Relaxed structures from a DFT study of interstitial H near the interface of Si3N4 on GaN(1-100)

They can include metastable forms and reference structures, such as a clean host or a free molecule. Learned potentials proposed many of the starting structures, and made any amorphous part.

A periodic cell (Ga80H19N150Si50, charge -1), relaxed in r2SCAN:
299
Lattice="12.7344 0 0 0 10.3688 0 -0.7444 -0.0573 24.4299" pbc="T T T"
Ga 4.667 2.394 0.446
Ga 7.773 2.582 0.444
Ga 10.934 2.442 0.519
N 4.556 4.431 0.542
Ga 1.405 2.535 0.618
N 1.404 9.592 0.635
N 10.816 4.464 0.749
N 1.271 4.583 0.694
N 7.689 4.598 0.701
N 10.839 9.706 0.683
Ga 1.272 7.698 0.892
Ga 4.558 7.716 0.91
Ga 10.834 7.741 0.927
N 4.79 9.625 0.862
Ga 7.708 7.706 0.958
N 7.785 9.642 0.978
N 9.326 1.953 1.54
Ga 12.551 10.344 1.497
Ga 3.049 10.363 1.537
N 12.506 1.928 1.584
N 3.052 1.976 1.595
N 6.244 1.972 1.579
Ga 2.938 5.119 1.567
Ga 9.36 0.016 1.73
Ga 6.097 5.108 1.685
Ga 9.271 5.137 1.739
Ga 12.432 5.151 1.693
N 2.907 7.068 1.737
Ga 6.231 0.032 1.789
N 6.109 7.037 1.841
N 12.406 7.104 1.844
N 9.281 7.076 1.875
Ga 12.506 2.545 3.436
Ga 2.999 2.571 3.43
Ga 6.168 2.562 3.446
Ga 9.33 2.557 3.437
N 2.959 4.524 3.447
N 2.979 9.712 3.438
N 12.517 9.725 3.421
N 6.12 4.501 3.516
N 12.482 4.499 3.518
Ga 2.933 7.752 3.537
N 9.299 4.497 3.551
Ga 6.124 7.748 3.609
Ga 9.307 7.755 3.64
Ga 12.474 7.771 3.608
N 6.169 9.709 3.593
N 9.353 9.717 3.552
Ga 1.382 10.351 4.35
N 1.386 1.937 4.371
N 4.575 1.933 4.4
N 7.752 1.933 4.411
N 10.921 1.931 4.401
Ga 1.364 5.153 4.396
Ga 4.524 5.16 4.42
Ga 4.537 10.348 4.415
Ga 10.962 10.352 4.416
Ga 10.904 5.149 4.457
Ga 7.708 5.154 4.456
N 1.351 7.109 4.472
N 4.515 7.113 4.485
N 7.708 7.104 4.527
N 10.897 7.103 4.531
Ga 7.76 10.354 4.466
Ga 1.379 2.564 6.224
Ga 4.564 2.574 6.244
N 1.373 9.709 6.216
Ga 7.743 2.57 6.261
Ga 10.926 2.559 6.254
N 1.374 4.518 6.252
N 4.546 4.526 6.267
N 7.718 4.517 6.292
N 10.906 4.509 6.297
Ga 10.903 7.745 6.337
Ga 1.361 7.751 6.287
Ga 4.533 7.76 6.303
Ga 7.716 7.753 6.335
N 4.539 9.714 6.259
N 7.75 9.707 6.285
N 10.947 9.703 6.263
Ga 2.945 -0.016 7.162
Ga 6.141 -0.01 7.152
N -0.203 1.924 7.185
N 2.968 1.94 7.179
N 6.148 1.945 7.203
N 9.338 1.927 7.194
Ga -0.218 5.141 7.187
Ga 9.307 5.146 7.219
Ga 2.959 5.16 7.194
Ga 6.13 5.164 7.213
N 2.945 7.114 7.215
N 6.119 7.118 7.238
N 9.302 7.099 7.244
N 12.508 7.097 7.214
Ga -0.194 10.338 7.175
Ga 9.351 10.342 7.167
Ga -0.195 2.54 9.04
Ga 2.978 2.588 9.022
Ga 9.341 2.557 9.044
N -0.213 4.491 9.028
N 2.98 4.537 9.046
Ga -0.244 7.73 9.034
Ga 2.948 7.761 9.034
N -0.184 9.686 9.017
N 2.955 9.717 9.001
N 6.146 9.729 8.968
N 9.341 9.684 8.981
Ga 6.157 2.597 9.055
N 6.14 4.54 9.055
N 9.29 4.504 9.062
Ga 9.282 7.73 9.071
Ga 6.127 7.774 9.065
Ga 4.561 0.037 9.861
Ga 7.751 -0.014 9.863
Ga 10.909 5.099 9.942
N 1.349 7.097 9.94
N 10.89 7.051 9.933
Ga 10.934 10.293 9.901
N 1.415 1.913 9.985
N 7.755 1.949 9.991
N 10.945 1.879 9.964
N 4.55 1.996 10.002
Ga 1.375 5.137 9.955
Ga 4.571 5.18 10.006
Ga 7.705 5.159 10.034
N 4.528 7.132 9.975
N 7.689 7.11 10.031
Ga 1.394 10.327 9.984
N 7.754 9.689 11.631
N 4.611 9.783 11.634
N 10.901 4.404 11.747
Ga 1.294 7.739 11.744
N 10.946 9.589 11.682
Ga 1.457 2.528 11.828
Ga 10.975 2.461 11.819
N 1.404 4.473 11.779
Ga 10.833 7.648 11.755
Ga 4.483 7.825 11.774
N 1.428 9.696 11.848
Ga 7.796 2.601 11.852
Ga 4.561 2.677 11.864
N 4.606 4.624 11.875
N 7.657 4.553 11.897
Ga 7.648 7.765 11.887
Ga 6.221 0.053 12.537
N 6.171 1.975 12.642
N -0.303 6.967 12.633
Ga 9.357 10.149 12.611
N -0.097 1.856 12.746
Ga -0.236 4.967 12.705
N 2.85 7.107 12.702
Ga -0.232 10.251 12.746
N 9.382 1.738 12.781
Ga 9.331 4.964 12.78
Ga 2.94 5.171 12.761
N 9.271 6.946 12.76
Ga 3.134 10.337 12.76
N 5.999 7.375 12.925
N 3.032 1.93 12.97
Ga 6.12 5.303 13.036
H 6.161 2.153 13.649
N 3.839 9.174 14.139
H 11.959 9.898 14.131
Si 2.665 7.989 14.23
N 8.958 9.205 14.197
N -0.303 4.049 14.345
Si -0.296 7.43 14.301
N 9.298 3.886 14.361
N 3.167 4.346 14.409
Si 9.277 7.549 14.438
Si 5.451 8.561 14.352
N 6.366 9.98 14.365
Si 9.58 2.196 14.503
Si -0.102 2.387 14.457
Si 2.91 2.659 14.646
N 1.055 8.464 14.617
N 6.023 4.995 14.98
N 10.881 7.529 14.96
N 11.167 1.786 15.12
Si 7.873 10.048 15.178
N 1.402 2.137 15.391
N 0.289 6.298 15.421
Si 4.48 4.416 15.516
N 8.423 6.328 15.483
H 11.172 0.877 15.568
N 8.582 1.235 15.618
N 2.872 7.149 15.686
N 5.572 7.573 15.74
N 4.27 2.647 15.8
Si 9.182 4.689 15.846
Si -0.354 4.832 15.846
Si 6.762 6.31 16.029
H 10.937 7.324 15.951
Si 1.273 7.455 16.105
H 7.332 3.518 16.462
N 10.778 4.874 16.497
N 7.689 9.045 16.535
Si 4.195 7.11 16.684
H 6.712 8.818 16.69
N 2.23 0.102 16.907
N 8.263 3.562 16.877
N 4.271 5.365 16.973
Si 1.617 1.749 17.145
H 1.597 4.857 17.099
N 0.654 4.5 17.22
Si 8.662 1.883 17.295
Si 4.423 2.231 17.469
N 0.804 8.019 17.589
H 9.917 9.76 17.551
N 6.61 6.253 17.887
Si 8.544 9.463 17.934
Si 1.056 9.718 17.886
N 4.798 0.59 18.016
N 12.061 9.951 17.967
N 2.849 2.508 18.144
Si 10.852 5.371 18.106
N 3.855 8.086 18.07
Si 3.446 9.83 18.104
N 5.63 3.278 18.221
Si 5.374 5.077 18.244
N 7.753 0.661 18.292
N 0.237 2.01 18.267
N 10.111 2.116 18.271
N 10.913 7.06 18.308
Si 12.099 8.221 18.511
Si 11.516 1.052 18.733
Si 0.369 3.713 18.721
H 2.35 6.172 18.787
Si 6.224 0.267 19.022
N 9.323 5.156 18.957
N 8.465 8.081 18.951
N 11.567 4.251 19.204
Si 6.867 7.504 19.271
N 2.124 9.841 19.26
Si 9.953 3.536 19.389
Si 9.544 6.856 19.396
Si 3.418 6.964 19.389
N 6.046 8.997 19.397
N 4.752 5.813 19.701
Si 5.795 2.751 19.892
Si 2.74 2.871 19.876
N 1.571 4.18 19.904
H 7.478 4.365 19.891
N -0.119 8.379 20.115
H 5.339 8.925 20.127
N 11.061 0.454 20.382
N 6.046 1.164 20.497
N 4.309 3.223 20.489
N 6.923 3.856 20.584
Si 1.523 8.92 20.558
N 2.832 7.77 20.79
N 9.4 2.836 20.89
H 11.956 3.508 20.909
N 2.035 1.838 21.021
N 9.989 6.897 21.01
N 6.89 7.207 20.991
Si 4.784 4.755 21.112
H 10.699 6.189 21.22
Si 11.936 9.538 21.219
H 2.598 1.058 21.32
H 7.037 6.251 21.279
N 12.02 2.627 21.398
Si 10.589 1.736 21.528
Si 1.739 4.96 21.47
N 0.77 9.805 21.841
Si 8.004 3.24 21.871
N 3.345 5.128 21.886
Si 0.809 2.342 22.123
Si 5.9 0.987 22.297
N 1.168 6.377 22.35
Si 9.801 7.844 22.386
Si 6.94 8.265 22.434
H 11.525 3.925 22.459
Si 2.643 7.406 22.498
N 10.995 9.073 22.546
N 8.521 9.036 22.624
N 1.154 3.913 22.653
N 5.58 4.81 22.69
N 5.746 9.573 22.656
N 8.436 4.611 22.847
N 7.12 2.1 22.898
N 11.425 4.865 22.855
N 2.707 9.066 23.08
N 10.1 1.35 23.169
N 4.459 1.239 23.296
Si 0.307 5.213 23.424
Si 4.067 5.228 23.436
Si 9.836 10.042 23.374
N 0.563 1.41 23.497
Si 6.981 5.328 23.523
Si 4.148 9.901 23.532
Si 1.326 10.187 23.451
Si 9.932 5.17 23.581
N 6.891 7.025 23.64
N 3.75 6.849 23.682
N 9.882 6.833 23.732
H -0.011 6.794 24.086
H 2.461 0.549 24.21
H 6.966 9.843 24.423

A periodic cell (Ga80H19N150Si50, charge +1), relaxed in r2SCAN:
299
Lattice="12.7344 0 0 0 10.3688 0 -0.7444 -0.0573 24.4299" pbc="T T T"
Ga 4.684 2.423 0.454
Ga 10.943 2.443 0.536
Ga 7.79 2.594 0.46
N 4.556 4.468 0.529
N 1.419 9.6 0.601
Ga 1.465 2.52 0.687
N 1.298 4.56 0.691
N 7.695 4.608 0.703
N 10.844 9.69 0.692
N 10.833 4.457 0.751
N 4.735 9.696 0.841
Ga 1.276 7.682 0.92
Ga 10.837 7.724 0.936
Ga 4.557 7.753 0.94
Ga 7.717 7.717 0.97
N 7.771 9.654 0.98
N 9.341 1.949 1.54
Ga 12.536 10.328 1.528
N 3.096 1.924 1.597
N 12.544 1.914 1.558
N 6.251 1.987 1.566
Ga 2.954 5.132 1.586
Ga 3.032 10.334 1.64
Ga 9.356 0.011 1.742
Ga 6.108 5.128 1.695
Ga 9.281 5.136 1.749
Ga 12.446 5.139 1.702
N 2.914 7.084 1.75
Ga 6.221 0.051 1.796
N 6.105 7.064 1.838
N 9.285 7.075 1.878
N 12.417 7.098 1.85
Ga 12.522 2.538 3.444
Ga 9.34 2.555 3.45
N 2.97 4.51 3.441
N 12.527 9.715 3.42
Ga 3.024 2.557 3.452
Ga 6.181 2.569 3.455
N 6.128 4.506 3.51
N 12.493 4.489 3.514
N 2.977 9.695 3.468
N 9.307 4.494 3.55
Ga 2.937 7.732 3.574
Ga 6.13 7.75 3.626
Ga 12.479 7.758 3.626
N 6.166 9.712 3.583
N 9.357 9.712 3.553
Ga 9.313 7.75 3.652
N 1.401 1.929 4.366
N 4.593 1.928 4.406
N 7.76 1.931 4.406
N 10.937 1.924 4.391
Ga 1.372 5.138 4.41
Ga 4.536 5.153 4.434
Ga 1.377 10.345 4.383
Ga 4.552 10.347 4.443
Ga 10.963 10.345 4.427
Ga 10.911 5.141 4.466
Ga 7.717 5.152 4.466
N 1.353 7.096 4.481
N 4.523 7.105 4.492
N 7.713 7.102 4.527
N 10.903 7.095 4.533
Ga 7.763 10.352 4.472
Ga 1.387 2.558 6.237
N 1.376 9.7 6.225
Ga 4.574 2.57 6.262
Ga 7.749 2.566 6.269
Ga 10.935 2.553 6.26
N 1.381 4.51 6.254
N 4.552 4.52 6.27
N 7.723 4.512 6.291
N 10.913 4.502 6.296
Ga 1.364 7.741 6.305
Ga 7.721 7.748 6.344
Ga 10.907 7.738 6.347
Ga 4.54 7.752 6.32
N 4.544 9.707 6.266
N 7.752 9.702 6.283
N 10.953 9.696 6.262
Ga 6.148 -0.015 7.164
N -0.196 1.916 7.184
N 2.975 1.933 7.181
N 6.157 1.939 7.206
N 9.345 1.921 7.191
Ga -0.214 5.134 7.196
Ga 9.312 5.141 7.225
Ga 2.965 5.154 7.204
Ga 6.137 5.16 7.222
N 2.95 7.107 7.221
N 6.126 7.113 7.242
N 9.307 7.093 7.245
N 12.511 7.089 7.218
Ga -0.193 10.332 7.188
Ga 2.95 10.347 7.176
Ga 9.354 10.337 7.172
Ga -0.191 2.535 9.046
Ga 2.982 2.584 9.03
Ga 9.345 2.553 9.046
N -0.21 4.486 9.03
N 2.984 4.532 9.05
Ga -0.242 7.725 9.042
Ga 2.951 7.757 9.044
N -0.182 9.681 9.023
N 2.959 9.712 9.008
N 6.15 9.725 8.974
N 9.344 9.68 8.982
Ga 6.163 2.593 9.063
N 6.144 4.535 9.059
N 9.293 4.5 9.062
Ga 9.285 7.726 9.077
Ga 6.131 7.77 9.073
Ga 4.565 0.034 9.867
Ga 7.755 -0.016 9.869
Ga 10.911 5.096 9.944
N 10.892 7.048 9.937
N 1.351 7.093 9.944
Ga 10.935 10.29 9.905
N 1.418 1.909 9.987
N 7.761 1.946 9.994
N 10.948 1.876 9.964
N 4.554 1.993 10.005
Ga 1.378 5.134 9.958
Ga 4.575 5.177 10.011
Ga 7.708 5.157 10.038
N 4.532 7.128 9.979
N 7.692 7.107 10.035
Ga 1.396 10.324 9.99
N 7.757 9.688 11.637
N 4.613 9.782 11.641
N 10.9 4.403 11.75
Ga 1.295 7.739 11.746
N 10.947 9.589 11.688
Ga 1.458 2.529 11.828
Ga 10.973 2.461 11.818
N 1.406 4.473 11.782
Ga 10.833 7.647 11.758
Ga 4.486 7.825 11.777
Ga 7.798 2.601 11.853
Ga 4.566 2.678 11.865
N 4.607 4.624 11.882
N 7.658 4.554 11.902
Ga 7.649 7.765 11.889
N 1.431 9.696 11.854
Ga 6.225 0.056 12.538
N 6.173 1.976 12.645
N -0.301 6.967 12.637
Ga 9.358 10.151 12.615
N -0.097 1.856 12.746
Ga -0.236 4.968 12.7
N 2.852 7.11 12.707
Ga -0.231 10.25 12.745
Ga 3.136 -0.029 12.761
N 9.382 1.741 12.786
Ga 9.332 4.968 12.779
Ga 2.941 5.175 12.759
N 9.269 6.95 12.764
N 5.999 7.378 12.936
N 3.033 1.934 12.976
Ga 6.122 5.307 13.034
H 6.165 2.154 13.652
H 11.968 9.9 14.136
Si 2.667 7.995 14.227
N 3.837 9.182 14.151
N 8.966 9.215 14.21
N -0.307 4.052 14.346
Si -0.3 7.428 14.303
Si -0.11 2.389 14.448
N 9.298 3.893 14.367
N 3.161 4.358 14.417
Si 9.279 7.557 14.437
Si 5.451 8.569 14.353
N 6.367 9.986 14.369
Si 9.579 2.203 14.502
Si 2.914 2.669 14.637
N 1.054 8.461 14.624
N 6.02 5.011 14.991
N 10.88 7.523 14.964
N 11.166 1.79 15.128
Si 7.872 10.056 15.181
N 1.4 2.15 15.392
N 0.28 6.3 15.439
H 11.168 0.856 15.525
Si 4.475 4.437 15.517
N 8.426 6.338 15.494
N 8.576 1.246 15.625
N 2.875 7.156 15.69
N 4.277 2.661 15.799
Si 9.176 4.697 15.847
Si -0.364 4.829 15.842
N 5.574 7.59 15.756
Si 6.765 6.324 16.026
H 10.93 7.299 15.951
Si 1.275 7.455 16.096
H 7.327 3.527 16.43
N 10.775 4.853 16.513
N 7.684 9.065 16.548
Si 4.194 7.128 16.685
H 6.709 8.817 16.686
N 2.227 0.125 16.916
N 8.242 3.579 16.88
N 4.264 5.383 16.987
Si 1.609 1.772 17.124
H 1.59 4.855 17.095
N 0.65 4.489 17.222
Si 8.643 1.902 17.287
Si 4.44 2.243 17.452
N 0.809 8.032 17.585
H 9.904 9.789 17.572
N 6.615 6.274 17.899
Si 8.532 9.483 17.944
Si 1.031 9.733 17.854
N 12.042 9.955 17.942
N 4.782 0.606 18.027
N 2.855 2.531 18.129
Si 10.85 5.354 18.115
N 3.832 8.114 18.081
Si 3.434 9.851 18.102
N 5.612 3.298 18.247
Si 5.38 5.106 18.242
N 7.739 0.685 18.311
N 0.248 2.001 18.305
N 10.099 2.132 18.273
N 10.898 7.047 18.292
Si 12.078 8.214 18.461
Si 11.482 1.053 18.7
Si 0.356 3.716 18.715
H 2.331 6.203 18.833
Si 6.213 0.283 19.027
N 9.326 5.145 18.976
N 8.464 8.097 18.965
N 11.574 4.242 19.243
Si 6.865 7.523 19.274
N 2.074 9.881 19.271
Si 9.957 3.534 19.408
Si 9.535 6.856 19.387
Si 3.417 6.998 19.397
N 6.039 9.015 19.413
N 4.752 5.853 19.7
Si 2.804 2.995 19.788
Si 5.794 2.782 19.909
N 1.574 4.196 19.907
H 7.503 4.364 19.893
N -0.163 8.35 20.08
H 5.333 8.941 20.142
N 11.019 0.44 20.35
H 1.883 0.942 20.466
N 5.998 1.187 20.506
N 4.307 3.289 20.527
Si 1.463 8.887 20.516
N 6.953 3.853 20.59
N 2.808 7.815 20.803
N 9.453 2.841 20.933
N 2.183 1.781 20.993
H 12.069 3.371 20.956
N 9.977 6.895 21.006
N 6.879 7.223 21.001
Si 4.796 4.836 21.123
H 10.685 6.183 21.207
Si 11.856 9.501 21.16
H 7.107 6.279 21.282
Si 10.605 1.697 21.54
N -0.619 2.499 21.474
Si 1.751 5.01 21.461
H 2.985 1.492 21.578
N 0.691 9.82 21.773
Si 8.022 3.24 21.882
N 3.352 5.238 21.881
Si 0.904 2.335 22.187
Si 5.886 1.012 22.291
N 1.151 6.396 22.36
Si 9.789 7.827 22.392
Si 6.941 8.269 22.442
H 11.545 3.888 22.478
Si 2.63 7.443 22.504
N 10.993 9.054 22.542
N 1.228 3.914 22.637
N 8.521 9.036 22.64
N 5.58 4.853 22.695
N 5.737 9.593 22.665
N 7.113 2.106 22.904
N 8.447 4.611 22.855
N 11.453 4.83 22.854
N 2.675 9.18 23.088
N 10.153 1.323 23.186
N 4.384 1.266 23.25
Si 0.326 5.199 23.438
Si 4.076 5.297 23.444
Si 9.84 10.022 23.39
Si 1.2 10.067 23.376
Si 6.995 5.34 23.533
Si 4.173 9.922 23.519
N 1.017 1.386 23.56
Si 9.952 5.155 23.583
N 6.901 7.037 23.649
N 9.907 6.817 23.733
N 3.751 6.932 23.686
H 0.003 6.763 24.112
H 6.975 9.859 24.426

A periodic cell (Ga80H19N150Si50, net moment 1 μB), relaxed in r2SCAN:
299
Lattice="12.7344 0 0 0 10.3688 0 -0.7444 -0.0573 24.4299" pbc="T T T"
H 7.731 9.934 0.01
Ga 10.95 2.435 0.534
Ga 4.721 2.462 0.507
Ga 7.801 2.599 0.471
N 4.556 4.487 0.56
N 1.496 9.575 0.581
Ga 1.456 2.516 0.669
N 1.301 4.552 0.671
N 7.688 4.621 0.699
N 10.86 9.687 0.689
N 10.823 4.456 0.751
Ga 1.303 7.663 0.894
Ga 10.849 7.722 0.935
Ga 4.537 7.761 0.944
N 4.751 9.692 0.85
Ga 7.72 7.731 0.981
N 7.782 9.666 0.993
N 9.351 1.951 1.544
Ga 12.566 10.32 1.518
N 3.103 1.935 1.582
N 12.548 1.905 1.561
N 6.276 2.001 1.618
Ga 2.94 5.133 1.607
Ga 6.121 5.143 1.723
Ga 12.447 5.134 1.692
Ga 3.048 10.349 1.656
Ga 9.376 0.016 1.752
Ga 6.24 0.065 1.831
Ga 9.283 5.139 1.754
N 2.92 7.079 1.773
N 6.097 7.078 1.828
N 12.439 7.095 1.828
N 9.29 7.079 1.875
Ga 12.528 2.532 3.445
N 2.971 4.505 3.449
N 12.543 9.706 3.41
Ga 3.025 2.554 3.454
Ga 6.194 2.576 3.491
Ga 9.348 2.553 3.458
N 6.133 4.515 3.527
N 12.498 4.486 3.505
N 2.99 9.696 3.474
N 9.308 4.493 3.552
Ga 2.941 7.734 3.588
Ga 6.13 7.751 3.631
Ga 12.492 7.75 3.614
N 6.174 9.71 3.601
N 9.367 9.711 3.558
Ga 9.321 7.751 3.654
N 1.407 1.924 4.37
N 4.595 1.93 4.416
N 7.774 1.93 4.427
N 10.945 1.92 4.397
Ga 1.371 5.133 4.417
Ga 4.535 5.153 4.446
Ga 1.384 10.342 4.386
Ga 10.978 10.341 4.427
Ga 10.918 5.136 4.465
Ga 7.726 5.154 4.48
N 1.356 7.09 4.485
N 4.528 7.104 4.5
N 7.718 7.103 4.525
N 10.914 7.091 4.525
Ga 4.559 10.35 4.458
Ga 7.776 10.352 4.486
Ga 1.391 2.552 6.242
N 1.381 9.694 6.23
Ga 10.941 2.548 6.265
Ga 4.575 2.567 6.272
Ga 7.758 2.563 6.284
N 1.383 4.504 6.261
N 4.554 4.517 6.28
N 7.727 4.51 6.302
N 10.916 4.497 6.297
Ga 1.365 7.736 6.309
Ga 4.544 7.75 6.328
Ga 7.726 7.746 6.346
Ga 10.914 7.734 6.342
N 4.549 9.704 6.278
N 7.758 9.698 6.293
N 10.96 9.691 6.263
Ga 6.154 -0.016 7.172
N -0.192 1.911 7.192
N 2.978 1.928 7.192
N 6.161 1.937 7.215
N 9.353 1.917 7.202
Ga -0.212 5.129 7.2
Ga 2.966 5.15 7.211
Ga 9.319 5.137 7.229
Ga 6.14 5.156 7.229
N 2.953 7.103 7.225
N 6.131 7.109 7.247
N 9.313 7.09 7.244
N 12.513 7.083 7.221
Ga -0.188 10.327 7.191
Ga 2.953 10.343 7.183
Ga 9.363 10.333 7.177
Ga 2.984 2.579 9.037
N -0.209 4.48 9.037
Ga -0.242 7.72 9.042
Ga 2.953 7.752 9.046
N -0.179 9.675 9.029
N 2.961 9.706 9.016
N 6.153 9.72 8.983
N 9.348 9.675 8.988
Ga -0.189 2.529 9.05
Ga 9.349 2.548 9.054
Ga 6.165 2.588 9.07
N 2.986 4.527 9.058
N 6.145 4.531 9.068
N 9.294 4.495 9.069
Ga 9.287 7.722 9.075
Ga 6.134 7.766 9.075
Ga 4.567 0.031 9.871
Ga 7.759 -0.02 9.872
Ga 10.912 5.09 9.946
N 10.891 7.042 9.94
N 1.352 7.086 9.946
Ga 10.938 10.285 9.909
N 1.421 1.903 9.996
N 7.764 1.941 10.002
N 10.951 1.87 9.973
N 4.556 1.988 10.015
Ga 1.379 5.128 9.96
Ga 4.576 5.172 10.016
Ga 7.71 5.153 10.041
N 4.535 7.123 9.984
N 7.695 7.103 10.04
Ga 1.398 10.319 9.993
N 7.757 9.683 11.643
N 4.613 9.778 11.647
Ga 1.294 7.734 11.743
N 10.945 9.583 11.694
Ga 1.46 2.523 11.832
Ga 10.973 2.454 11.822
N 10.898 4.397 11.754
N 1.406 4.468 11.789
Ga 10.829 7.643 11.755
Ga 4.486 7.82 11.776
Ga 7.799 2.598 11.856
Ga 4.566 2.674 11.87
N 4.607 4.622 11.891
N 7.656 4.55 11.909
Ga 7.647 7.76 11.889
N 1.431 9.689 11.861
Ga 6.225 0.055 12.539
N -0.305 6.962 12.633
Ga 9.357 10.145 12.619
N 6.174 1.974 12.652
Ga -0.238 4.962 12.697
N 2.85 7.106 12.709
Ga -0.232 10.243 12.746
N 9.382 1.733 12.794
N -0.096 1.846 12.751
Ga 9.331 4.962 12.78
Ga 2.94 5.17 12.763
N 9.267 6.945 12.771
Ga 3.135 10.337 12.764
N 5.996 7.377 12.941
N 3.036 1.929 12.987
Ga 6.121 5.303 13.038
H 6.167 2.15 13.659
H 11.969 9.896 14.14
Si 2.663 7.992 14.224
N 3.834 9.178 14.158
N 8.964 9.211 14.219
N -0.318 4.037 14.34
Si -0.306 7.425 14.294
Si 5.45 8.565 14.348
Si -0.112 2.377 14.45
N 9.288 3.885 14.37
N 3.159 4.352 14.423
Si 9.276 7.552 14.44
N 6.363 9.983 14.372
Si 9.577 2.196 14.506
Si 2.912 2.663 14.643
N 1.049 8.454 14.623
N 6.019 5.005 15.001
N 10.877 7.52 14.967
N 11.163 1.782 15.133
Si 7.867 10.051 15.184
N 1.399 2.14 15.393
N 0.276 6.285 15.416
H 11.164 0.851 15.535
Si 4.472 4.431 15.523
N 8.422 6.334 15.501
N 8.57 1.241 15.631
N 2.868 7.145 15.684
N 4.272 2.66 15.815
Si 9.165 4.69 15.847
Si -0.374 4.82 15.83
N 5.574 7.585 15.751
Si 6.761 6.319 16.032
H 10.931 7.289 15.951
Si 1.265 7.436 16.085
H 7.317 3.521 16.425
N 10.766 4.849 16.505
N 7.672 9.063 16.554
Si 4.192 7.126 16.669
H 6.695 8.82 16.689
N 2.217 0.106 16.912
N 8.228 3.575 16.883
N 4.257 5.385 16.988
Si 1.603 1.754 17.124
H 1.587 4.84 17.075
N 0.644 4.485 17.202
Si 8.632 1.897 17.29
Si 4.416 2.246 17.473
N 0.78 8.01 17.568
H 9.888 9.786 17.581
Si 1.018 9.708 17.839
N 6.602 6.278 17.912
N 12.029 9.944 17.928
N 4.77 0.607 18.044
Si 8.514 9.484 17.951
N 2.837 2.5 18.143
Si 10.839 5.351 18.106
N 3.839 8.118 18.06
Si 3.421 9.849 18.103
Si 5.363 5.108 18.248
N 7.726 0.685 18.317
N 0.22 1.992 18.26
N 10.088 2.122 18.271
N 5.579 3.306 18.277
N 10.871 7.045 18.275
Si 12.05 8.211 18.442
Si 11.477 1.045 18.691
Si 0.349 3.697 18.684
H 2.311 6.211 18.798
Si 6.2 0.303 19.046
N 9.318 5.14 18.968
N 8.449 8.098 18.974
N 11.569 4.234 19.221
Si 3.403 7.006 19.348
Si 6.848 7.535 19.288
N 2.052 9.813 19.255
Si 9.95 3.53 19.396
Si 9.52 6.85 19.381
N 6.028 9.032 19.438
N 4.728 5.876 19.697
Si 2.746 2.872 19.85
Si 5.74 2.811 19.947
N 1.573 4.179 19.85
H 7.448 4.388 19.889
N -0.202 8.337 20.064
H 5.331 8.958 20.174
N 11.034 0.443 20.351
H 1.839 0.878 20.456
N 5.995 1.22 20.52
Si 1.418 8.833 20.501
N 4.253 3.326 20.571
N 6.908 3.898 20.608
N 2.789 7.8 20.782
N 2.047 1.752 20.927
N 9.429 2.846 20.913
H 12.05 3.326 20.889
N 9.964 6.886 21.001
N 6.858 7.235 21.015
Si 4.771 4.869 21.119
H 10.664 6.166 21.2
Si 11.854 9.492 21.168
H 7.14 6.304 21.293
Si 1.677 4.892 21.39
Si 10.585 1.701 21.542
N 12.065 2.528 21.514
N 0.698 9.718 21.807
Si 8.026 3.283 21.869
N 3.29 5.348 21.866
H 2.895 9.87 22.003
Si 0.915 2.263 22.118
N 1.036 6.294 22.224
Si 5.95 1.074 22.312
Si 2.64 6.997 22.293
Si 9.792 7.82 22.39
H 11.523 3.836 22.452
Si 6.946 8.294 22.451
N 10.987 9.049 22.541
N 1.262 3.843 22.625
N 8.528 9.027 22.641
N 5.529 4.9 22.704
N 5.794 9.649 22.68
N 8.431 4.658 22.837
N 7.178 2.151 22.9
N 11.434 4.78 22.858
N 2.824 9.54 22.963
N 10.132 1.315 23.178
N 4.572 1.366 23.381
Si 0.312 5.114 23.4
Si 9.841 10.018 23.391
Si 1.206 10.116 23.382
N 0.871 1.385 23.55
Si 4.058 5.306 23.501
Si 6.978 5.362 23.537
Si 9.948 5.151 23.585
Si 4.314 10.059 23.602
N 9.917 6.814 23.731
N 3.604 6.943 23.688
N 6.867 7.059 23.656
H 0.116 6.756 24.058
